Calculated properties

## crystalline Si(001) with a nitrided SiO2 overlayer, Si atom (bonded to 4 O at 1.61 to 1.63 Å; bonded to the added O; 1.6 Å into the amorphous SiO2 from the interface) at an N dangling bond (backed by two Si) with O in place of the N (charge 0; 1.9 Å into the amorphous SiO2 from the interface) in a stack
r2SCAN ΔSCF on HSE06 geometries results
remark: atoms' shifts narrowly missed their lab check; one small model of the interface; the frozen core made Si's shifts 12% too large in test molecules; includes this model's interface dipole
ΔEB(Si 2p) referenced to the mean EB inside the Si without the defect: 3.90 eV